When the C interstitial solute at the 70° (10 -6 -4 1)/(8 -6 -2 -9) asymmetric GB in hcp-Ru (site ranked 19 of 94 from the most stable by a learned potential, 0.99 solute atoms per nm²) is calculated with DFT-r2SCAN, the nearest-neighbour C–Ru spacing (minimum) is 1.96 Å, the carbon solute charge by Bader partitioning is -0.81 e and the V$_{Vor}$ of solute C is 10.1 Å³.